trigonal In2GaAs2Sb(11-20) surface [P3m1, No. 156], thickness t = 8.6 Å by r2SCAN+D4 -> calculated E_gap 1.08 eV
rhombohedral Mg2GeHfO6 [R3, No. 146], Bi substituting for Hf, sublattice concentration 1/4 by r2SCAN (remark: doubtful) -> substitution energy 8.55 eV